formula; space group; case; method; result; measured
tetragonal ordered BaZr0.5Ti0.5O3; P4mm; -; DFT (PBEsol); energy relative to the Fm-3m phase 1.18 meV atom⁻¹; -
Bi2RuFeO6; C2/m; at 4.5 GPa; DFT-LDA; magnetization M 0.42 Bohr magnetons per atom; -
Au; Fm-3m; at 2.5 GPa; RPBE; "average DOS within approximately ±0.2 eV of the Fermi level 0.285 states/eV per atom; mean Fermi speed 13.69 10⁵ m/s"; -
α-quartz SiO2; P3221; +2.25% uniaxial strain along [0001]; GW (G₀W₀@PBEsol); calculated electronic band gap 8.81 eV; unstrained SiO2 (hexagonal, P3121): band gap = 8.9 eV (direct)